Simulation summary

α-cristobalite SiO2(101) with 4.9 single silanols per nm², reaction O-H* + SiMe(OMe)3 → O-SiMe(OMe)2* + MeOH (first ligand exchange), 1.63 nm² cell
functional: rev-vdW-DF2//r2SCAN+rVV10
remark: r2SCAN+rVV10 missed its lab check on barriers; a higher saddle may lie on the way
transition-state energy relative to the adsorbed state: 1.11 eV
ΔE‡ measured from the infinitely separated reactants: 0.14 eV
reverse barrier from the adsorbed products: 1.09 eV

otherwise H-covered Si(001)-2×1, reaction SiH2Cl2(g) → SiH2Cl* + Cl* (dissociative adsorption) at the two atoms of one dimer (bare Ge and bare Ge), 2.36 nm² cell
functional: RPBE//r2SCAN+rVV10
remark: r2SCAN+rVV10 missed its lab check on barriers
transition-state energy relative to the adsorbed state: 0.44 eV
ΔE‡ measured from the infinitely separated reactants: 0.52 eV
barrier for the reverse reaction: 1.38 eV
overall kinetic barrier (largest cumulative energy climb between any state and a later one): 0.52 eV

H-Si(111) surface with each top Si atom singly terminated, etch step (*Si)GeH2Cl + HF(g) → *SiH + GeH2ClF(g) (HF breaking the last Ge-Si back bond), 1.15 nm² slab model
functional: RPBE//r2SCAN+rVV10
remark: r2SCAN+rVV10 missed its lab check on barriers
intrinsic activation barrier (referenced to the adsorbed reactants): 1.94 eV
transition-state energy minus the sum of the isolated reactant energies: 1.82 eV
reverse barrier from the adsorbed products: 2.08 eV

β-Si₃N₄(0001) with surface group densities of 6.0 nm⁻² for OH and 6.0 nm⁻² for NH, etch step (*N)2(*NH)SiF + HF(g) → (*N)2SiF2···*NH2 (HF adding across the Si-N back bond (to *NH)), 1.50 nm² slab model
functional: HSE06-D3(BJ)//r2SCAN+rVV10 with a CCSD(T) cluster correction
remark: r2SCAN+rVV10 missed its lab check on barriers; the surface is metastable, as it has a lower form
intrinsic activation barrier (referenced to the adsorbed reactants): 1.31 eV
transition-state energy minus the sum of the isolated reactant energies: 0.96 eV
reverse activation barrier: 0.51 eV